ZnInGaO4 [R3m, no. 160], tantalum on the zinc site (Ta_Zn), ordered cell, defect charge +3 | r²SCAN + T-matrix (remark: not checked against measurements; the defect's scattering is probably a little low; a charged defect's resonance can depend on the cell's size; the real, disordered material conducts heat much less well) | ν_res, lowest resonant scattering frequency of phonons, sharp or broad, from phase shifts: 1.9 THz
4H-SiC [P63mc, no. 186], lanthanum on the silicon site (La_Si), quasicubic silicon position in the 4H lattice, uncharged, spin magnetic moment 1 μB | PBEsol (partly with r²SCAN force constants) + T-matrix (remark: not checked against measurements; leaves out scattering by the defect's spin or reorientation; from a small supercell, whose images affect the defect strongly; the force constants are rough; sensitive to a small gap between the defect's levels) | ν_res, lowest resonant scattering frequency of phonons, sharp or broad, from phase shifts: 2.2 THz
w-AlN, iron interstitial defect (Fe_i), charge state 0, 2 unpaired spins | HSE06 (partly with r²SCAN force constants) + T-matrix (remark: not checked against measurements; leaves out scattering by the defect's spin or reorientation) | ν_res, lowest resonant scattering frequency of phonons, sharp or broad, from phase shifts: 4.0 THz
alpha-Ga2O3 [R-3c, no. 167], boron on the gallium site (B_Ga), q = +4, with off-site relaxation of the boron atom | HSE06 (partly with r²SCAN force constants) + T-matrix (remark: not checked against measurements; the defect's scattering is probably a little low; a charged defect's resonance can depend on the cell's size; rough, as an atom is too loosely held to be harmonic) | ν_res, lowest resonant scattering frequency of phonons, sharp or broad, from phase shifts: 1.1 THz
zinc-blende GaAs [F-43m, no. 216], aluminum interstitial defect (Al_i), q = +3 | r²SCAN + T-matrix (remark: not checked against measurements; the defect's scattering is probably a little low; a charged defect's resonance can depend on the cell's size) | ν_res, lowest resonant scattering frequency of phonons, sharp or broad, from phase shifts: 4.2 THz
BN [F-43m], interstitial As, charge -1 | r²SCAN + T-matrix (remark: not checked against measurements; the defect's scattering is probably a little low; a charged defect's resonance can depend on the cell's size) | ν_res, lowest resonant scattering frequency of phonons, sharp or broad, from phase shifts: 7.9 THz
monoclinic HfO2 [P21/c, no. 14], phosphorus on the hafnium site (P_Hf), q = -1, with off-site relaxation of the phosphorus atom | PBEsol (partly with r²SCAN force constants) + T-matrix (remark: not checked against measurements; the defect's scattering is probably a little low; a charged defect's resonance can depend on the cell's size; the host's anharmonic force constants fit less well than usual) | ν_res, lowest resonant scattering frequency of phonons, sharp or broad, from phase shifts: 4.4 THz